Simulation summary

We ran r2SCAN+rVV10 on a free-standing rutile (P42/mnm) GeO2(101) slab with 6 cation layers (2×1 surface cell, 1 × (3 oxygen atoms replaced by 2 nitrogen atoms) on each face per 46 Å² cell) (remark: the same calculation in HSE06 missed its lab check; the k-mesh can miss a band edge) and found that its ionization energy from the bulk VBM averaged over both surfaces is 8.23 eV. When the 8-cation-layer unsupported (100) slab of polar Pmn2_1 HfO2 (top and bottom surfaces each with 2 H2O added per 39 Å², Miller indices of the 3.4 × 5.1 × 3.8 Å cell) is calculated with one-shot HSE06 on r2SCAN+rVV10 orbitals and geometries (remark: not checked against measurements; sensitive to the arrangement of H; the k-mesh can miss a band edge), the ionisation energy I (mean of top and bottom faces) is 7.75 eV, the electron affinity E_vac − E_C (avg. of both sides) is 2.04 eV and the calculated E_g (counting any surface states) is 5.71 eV. When a free-standing (100) slab of nonpolar orthorhombic (Pbcn) Hf0.5Zr0.5O2 with 6 cation layers (Miller indices referred to a 4.9 × 5.7 × 5.2 Å cell, alternating Hf and Zr planes, 1 HF adsorbed per 30 Å² cell on each surface) is calculated with one-shot HSE06 on r2SCAN+rVV10 orbitals and geometries (remark: this method missed its lab check; sensitive to the arrangement of H; the k-mesh can miss a band edge), the ionization energy from the bulk VBM averaged over both surfaces is 9.00 eV. We ran one-shot HSE06 on r2SCAN+rVV10 orbitals and geometries on an unsupported (100) thin film of β-phase (C2/m) Ga2O3 with a thickness of 6 cation layers (indexed on a 12.2 × 3.0 × 5.8 Å cell, 2×1 cell, bare, 2 Zn for Ga and 1 O vacancy per 35 Å² cell, dopants in the middle layers) (remark: not checked against measurements; the k-mesh can miss a band edge) and found that its ionisation potential referenced to the higher of the two faces' vacuum levels is 8.17 eV, its surface ionization potential on the side where the vacuum level lies lower is 8.06 eV, its EA (higher-vacuum-level surface) is 4.39 eV, its EA (lower-vacuum-level face) is 4.28 eV and its calculated E_g (counting any surface states) is 3.78 eV. When free-standing SnO2(001) (α-PbO2-type parent phase, Pbcn, No. 60, thickness of 3 cation layers) (Miller indices referred to a 4.7 × 5.7 × 5.2 Å cell, clean surface) is calculated with r2SCAN+rVV10 (remark: the same calculation in HSE06 missed its lab check; the k-mesh can miss a band edge), the ionization energy from the bulk VBM averaged over both surfaces is 8.42 eV. When an unsupported (100) nanosheet comprising 6 cationic layers of orthorhombic Pca21-Hf0.5Zr0.5O2 (c-axis polar, Hf and Zr planes alternating, (1×2) cell, no adsorbates, 2 Sc substituted for Hf and 1 O vacancy in each 51 Å² cell, dopants in the cation layer just below the surface at the face of lower vacuum level before doping) is calculated with one-shot HSE06 on r2SCAN+rVV10 orbitals and geometries (remark: not checked against measurements; the doped film is only metastable; the k-mesh can miss a band edge), the ionisation potential at the surface with the higher vacuum level before doping is 8.36 eV, the IE on the side of the slab with the lower vacuum level before doping is 7.95 eV, the EA of the face with the higher vacuum level before doping is 3.34 eV, the electron affinity at the face with the lower vacuum level before doping is 2.93 eV and the calculated E_g (counting any surface states) is 5.02 eV. We ran HSE06 on r2SCAN+rVV10 geometries on an unsupported 5-cation-layer ZrO2 (010) slab cleaved from the monoclinic P21/c phase (without adsorbed species) (remark: not checked against measurements; the k-mesh can miss a band edge) and found that its ionisation energy I (mean of top and bottom faces) is 8.78 eV and its electron affinity E_vac − E_C (avg. of both sides) is 4.12 eV. When a free-standing 5-cation-layer (10-10) slab of hexagonal P-3m1 La2O3 (Miller indices referred to a 3.9 × 3.9 × 6.1 Å cell, clean surface) is calculated with one-shot HSE06 on r2SCAN+rVV10 orbitals and geometries (remark: this method missed its lab check; the k-mesh can miss a band edge), the depth of the bulk valence band maximum below the higher of the two surface vacuum levels is 6.39 eV and the IP (bulk VBM, lower-vacuum-level side) is 6.36 eV. We ran one-shot HSE06 on r2SCAN+rVV10 orbitals and geometries on an unsupported 6-cation-layer ZrO2 (111) slab cleaved from the monoclinic P21/c phase (bare surfaces, 1 Si at Zr sites per 49 Å² cell, dopants in the cation layer just below the surface) (remark: not checked against measurements; the k-mesh can miss a band edge) and found that its IE (dopant-side face) is 7.59 eV, its ionization potential on the side away from the dopants is 7.62 eV, its EA (surface nearest the dopants) is 2.34 eV, its electron affinity (EA) at the face farther from the dopants is 2.36 eV and its calculated E_g (counting any surface states) is 5.25 eV. When a free-standing (100) film of 6 cation layers cut from polar orthorhombic (Pca21) Hf0.5Zr0.5O2 (polar axis c, Hf and Zr in alternate planes, 1×2 cell, bare, doped with 2 Lu for Hf and 1 O vacancy per 51 Å² cell, dopants in the second cation layer at the face with the lower vacuum level before doping) is calculated with one-shot HSE06 on r2SCAN+rVV10 orbitals and geometries (remark: not checked against measurements; the doped film is only metastable; the k-mesh can miss a band edge; 4f levels left out), the ionisation potential at the surface with the higher vacuum level before doping is 8.36 eV, the IE on the side of the slab with the lower vacuum level before doping is 8.69 eV, the EA of the face with the higher vacuum level before doping is 3.67 eV, the electron affinity at the face with the lower vacuum level before doping is 4.00 eV and the calculated E_g (counting any surface states) is 4.69 eV. We ran one-shot HSE06 on r2SCAN+rVV10 orbitals and geometries on an unsupported 5-cation-layer slab model of the (111) surface of cubic fluorite CeO2 (Fm-3m) (equilibrium in-plane lattice, per-area values based on the as-cut area, adsorbate-free) (remark: this method missed its lab check; the k-mesh can miss a band edge) and found that its ionization energy from the bulk VBM averaged over both surfaces is 7.28 eV. When a free-standing (100) film of 6 cation layers cut from β (C2/m) Ga2O3 (indexed on a 12.2 × 3.0 × 5.8 Å cell, 2×1 cell, bare, doped with 1 Sc for Ga per 35 Å² cell, dopants in the outermost cation layer) is calculated with one-shot HSE06 on r2SCAN+rVV10 orbitals and geometries (remark: not checked against measurements; the k-mesh can miss a band edge), the IE (dopant-side face) is 7.85 eV, the ionization potential on the side away from the dopants is 8.16 eV, the EA (surface nearest the dopants) is 3.74 eV, the electron affinity (EA) at the face farther from the dopants is 4.05 eV and the calculated E_g (counting any surface states) is 4.11 eV.